DFT results

Compound; Case; Theory; Remark; Result
an adlayer of acac on Mo(111); 1.2 nm² cell, acac: acetylacetonate; rev-vdW-DF2; "not checked against measurements; a forced packing, past saturation"; mean formation energy per adsorbate at 5.0 per nm², referenced to CH4(g), H2O(g) and H2(g) 4.34 eV
CH3C adsorbed on Ru(0001); in-plane cell area 1.02 nm²; rev-vdW-DF2; a forced packing, past saturation; adlayer formation energy per adsorbate at 12.8/nm², with gaseous CH4 and H2 as reference states 1.95 eV